sodium tin arsenide NaSn<sub>2</sub>As<sub>2</sub> in R-3m, face: (0 0 1)
functional: r²SCAN+rVV10, with faces that a learned potential relaxed and DFT didn't
nanoparticle formation energy ΔE<sub>f</sub> at a size of 5 nm, using slab models relaxed only with a machine-learned interatomic potential: -0.200 eV atom⁻¹

sodium nickel oxide NaNi<sub>3</sub>O<sub>6</sub> in C2/m
functional: r²SCAN+U, with faces that a learned potential relaxed and DFT didn't
nanoparticle formation energy ΔE<sub>f</sub> at a size of 5 nm, using slab models relaxed only with a machine-learned interatomic potential: -0.950 eV atom⁻¹

gallium titanium oxide Ga<sub>2</sub>Ti<sub>4</sub>O<sub>9</sub> in C2/c
functional: r²SCAN, with faces that a learned potential relaxed and DFT didn't
nanoparticle formation energy ΔE<sub>f</sub> at a size of 5 nm, using slab models relaxed only with a machine-learned interatomic potential: -2.724 eV atom⁻¹

cesium sodium oxide CsNaO in P2<sub>1</sub>3
functional: PBEsol, with faces that a learned potential relaxed and DFT didn't
nanoparticle formation energy ΔE<sub>f</sub> at a size of 5 nm, using slab models relaxed only with a machine-learned interatomic potential: -1.056 eV atom⁻¹

Bi2CuHf4S11Cl in P21/m
functional: PBEsol, with faces that a learned potential relaxed and DFT didn't
nanoparticle formation energy ΔE<sub>f</sub> at a size of 5 nm, using slab models relaxed only with a machine-learned interatomic potential: -1.049 eV atom⁻¹

intermetallic BaLa<sub>2</sub>Ga<sub>5</sub> in R-3m
functional: r²SCAN+rVV10, with faces that a learned potential relaxed and DFT didn't
nanoparticle formation energy ΔE<sub>f</sub> at a size of 5 nm, using slab models relaxed only with a machine-learned interatomic potential: -0.557 eV atom⁻¹

KLi<sub>2</sub>Sr<sub>4</sub>Si<sub>2</sub>Cl<sub>3</sub> in R-3m
functional: HSEsol, with faces that a learned potential relaxed and DFT didn't
nanoparticle formation energy ΔE<sub>f</sub> at a size of 5 nm, using slab models relaxed only with a machine-learned interatomic potential: -1.145 eV atom⁻¹

Ca<sub>2</sub>YRe<sub>2</sub>Co<sub>2</sub>Si<sub>4</sub> in I-4m2
functional: r²SCAN, with faces that a learned potential relaxed and DFT didn't
nanoparticle formation energy ΔE<sub>f</sub> at a size of 5 nm, using slab models relaxed only with a machine-learned interatomic potential: -0.265 eV atom⁻¹

indium sulfide In<sub>2</sub>S<sub>3</sub> in Pbcn
functional: PBEsol, with faces that a learned potential relaxed and DFT didn't
nanoparticle formation energy ΔE<sub>f</sub> at a size of 5 nm, using slab models relaxed only with a machine-learned interatomic potential: -0.458 eV atom⁻¹

ZrSnO4 in P2/c
functional: r²SCAN, with faces that a learned potential relaxed and DFT didn't
nanoparticle formation energy ΔE<sub>f</sub> at a size of 5 nm, using slab models relaxed only with a machine-learned interatomic potential: -2.610 eV atom⁻¹

CsNa<sub>2</sub>CaPt<sub>6</sub>B<sub>2</sub> in P6/mmm, face: (0 0 1)
functional: r²SCAN, with faces that a learned potential relaxed and DFT didn't
nanoparticle formation energy ΔE<sub>f</sub> at a size of 5 nm, using slab models relaxed only with a machine-learned interatomic potential: -0.386 eV atom⁻¹

SnSi<sub>2</sub>P<sub>3</sub> in P4/m
functional: r²SCAN, with faces that a learned potential relaxed and DFT didn't
nanoparticle formation energy ΔE<sub>f</sub> at a size of 5 nm, using slab models relaxed only with a machine-learned interatomic potential: 0.054 eV atom⁻¹

LiMg<sub>2</sub>AlTeSe<sub>2</sub>S in R-3m
functional: r²SCAN, with faces that a learned potential relaxed and DFT didn't
nanoparticle formation energy ΔE<sub>f</sub> at a size of 5 nm, using slab models relaxed only with a machine-learned interatomic potential: -1.164 eV atom⁻¹

thallium niobium vanadium oxide Tl<sub>2</sub>NbV<sub>5</sub>O<sub>16</sub> in P2<sub>1</sub>/m
functional: r²SCAN, with faces that a learned potential relaxed and DFT didn't
nanoparticle formation energy ΔE<sub>f</sub> at a size of 5 nm, using slab models relaxed only with a machine-learned interatomic potential: -2.333 eV atom⁻¹

CuAs<sub>2</sub>O<sub>4</sub> in P4<sub>2</sub>/mbc
functional: r²SCAN+U, with faces that a learned potential relaxed and DFT didn't
nanoparticle formation energy ΔE<sub>f</sub> at a size of 5 nm, using slab models relaxed only with a machine-learned interatomic potential: -1.173 eV atom⁻¹

RuSb2O6 in P42/mnm, face: (0 0 1)
functional: r²SCAN, with faces that a learned potential relaxed and DFT didn't
nanoparticle formation energy ΔE<sub>f</sub> at a size of 5 nm, using slab models relaxed only with a machine-learned interatomic potential: -1.215 eV atom⁻¹

intermetallic ScZr<sub>2</sub>Pt<sub>2</sub> in I4/mmm
functional: PBEsol, with faces that a learned potential relaxed and DFT didn't
nanoparticle formation energy ΔE<sub>f</sub> at a size of 5 nm, using slab models relaxed only with a machine-learned interatomic potential: -0.644 eV atom⁻¹

Cs<sub>2</sub>Mg<sub>2</sub>PtTiSb<sub>2</sub>O<sub>12</sub> in P-1
functional: r²SCAN, with faces that a learned potential relaxed and DFT didn't
nanoparticle formation energy ΔE<sub>f</sub> at a size of 5 nm, using slab models relaxed only with a machine-learned interatomic potential: -1.944 eV atom⁻¹

Rb<sub>2</sub>MgSnSe<sub>2</sub>S<sub>2</sub> in P-42<sub>1</sub>m
functional: r²SCAN+rVV10, with faces that a learned potential relaxed and DFT didn't
nanoparticle formation energy ΔE<sub>f</sub> at a size of 5 nm, using slab models relaxed only with a machine-learned interatomic potential: -1.126 eV atom⁻¹

Zr4SeS in P4mm
functional: r²SCAN, with faces that a learned potential relaxed and DFT didn't
nanoparticle formation energy ΔE<sub>f</sub> at a size of 5 nm, using slab models relaxed only with a machine-learned interatomic potential: -0.868 eV atom⁻¹

SrWO4 in Cmc21
functional: r²SCAN, with faces that a learned potential relaxed and DFT didn't
nanoparticle formation energy ΔE<sub>f</sub> at a size of 5 nm, using slab models relaxed only with a machine-learned interatomic potential: -2.703 eV atom⁻¹

AgSbSe<sub>2</sub> in Pnma
functional: r²SCAN+D4, with faces that a learned potential relaxed and DFT didn't
nanoparticle formation energy ΔE<sub>f</sub> at a size of 5 nm, using slab models relaxed only with a machine-learned interatomic potential: -0.132 eV atom⁻¹

Na<sub>2</sub>La<sub>2</sub>Mn<sub>2</sub>AlO<sub>10</sub> in I4/mmm, face: (0 0 1)
functional: r²SCAN, with faces that a learned potential relaxed and DFT didn't
nanoparticle formation energy ΔE<sub>f</sub> at a size of 5 nm, using slab models relaxed only with a machine-learned interatomic potential: -2.580 eV atom⁻¹

Mg in P-6m2
functional: r²SCAN+rVV10, with faces that a learned potential relaxed and DFT didn't
nanoparticle formation energy ΔE<sub>f</sub> at a size of 5 nm, using slab models relaxed only with a machine-learned interatomic potential: 0.188 eV atom⁻¹

ruthenium oxide Ru<sub>2</sub>O<sub>5</sub> in P4<sub>2</sub>/mnm
functional: r²SCAN, with faces that a learned potential relaxed and DFT didn't
nanoparticle formation energy ΔE<sub>f</sub> at a size of 5 nm, using slab models relaxed only with a machine-learned interatomic potential: -0.850 eV atom⁻¹

alpha-Cs<sub>2</sub>MoO<sub>4</sub> in Pnma
functional: r²SCAN+U, with faces that a learned potential relaxed and DFT didn't
nanoparticle formation energy ΔE<sub>f</sub> at a size of 5 nm, using slab models relaxed only with a machine-learned interatomic potential: -2.152 eV atom⁻¹

NaInSiO<sub>3</sub> in Cc
functional: r²SCAN, with faces that a learned potential relaxed and DFT didn't
nanoparticle formation energy ΔE<sub>f</sub> at a size of 5 nm, using slab models relaxed only with a machine-learned interatomic potential: -2.141 eV atom⁻¹

KNiMnSbO<sub>6</sub> in P6<sub>3</sub>22
functional: r²SCAN+U, with faces that a learned potential relaxed and DFT didn't
nanoparticle formation energy ΔE<sub>f</sub> at a size of 5 nm, using slab models relaxed only with a machine-learned interatomic potential: -1.646 eV atom⁻¹

calcium nickel boride CaNi<sub>4</sub>B in P6/mmm, face: (0 0 1)
functional: r²SCAN, with faces that a learned potential relaxed and DFT didn't
nanoparticle formation energy ΔE<sub>f</sub> at a size of 5 nm, using slab models relaxed only with a machine-learned interatomic potential: -0.092 eV atom⁻¹

PtSiS in P2<sub>1</sub>3
functional: PBEsol, with faces that a learned potential relaxed and DFT didn't
nanoparticle formation energy ΔE<sub>f</sub> at a size of 5 nm, using slab models relaxed only with a machine-learned interatomic potential: -0.565 eV atom⁻¹

Fe4SiSb2 in I4/mcm
functional: r²SCAN, with faces that a learned potential relaxed and DFT didn't
nanoparticle formation energy ΔE<sub>f</sub> at a size of 5 nm, using slab models relaxed only with a machine-learned interatomic potential: 0.229 eV atom⁻¹

cadmium sulfide CdS in P4<sub>2</sub>/mnm
functional: r²SCAN+rVV10, with faces that a learned potential relaxed and DFT didn't
nanoparticle formation energy ΔE<sub>f</sub> at a size of 5 nm, using slab models relaxed only with a machine-learned interatomic potential: -0.636 eV atom⁻¹